r2SCAN meta-GGA run on CaCuZn₂ in R3m, #160 finished: bulk resistivity times mean free path along the axis where the product is largest = 20.2 ×10⁻¹⁶ Ω m²
r2SCAN meta-GGA run on Sc₂Au₂Zn in P4/mbm, #127 finished: width of the photon-energy range with hyperbolic dispersion = 0.00 eV, average interband ε₂ between 800 and 2500 nm = 33
r²SCAN+rVV10 run on Ba₂CdS₂I₂ in I4/mmm, #139 finished: energy separation ΔE to the next valence band = 1.24 eV
r²SCAN+rVV10 run on CH₆F₆N₃P in R-3m, #166 finished: electron density-of-states effective mass = 0.75 m₀, electron effective density of states (Nc) at room temperature = 1.6e+19 cm⁻³, energy difference between the first and second conduction bands = 0.19 eV, hole effective mass = 23 m₀, DOS effective mass m*_DOS (holes) = 25 m₀, valence band effective density of states N_v at room temperature = 3.1e+21 cm⁻³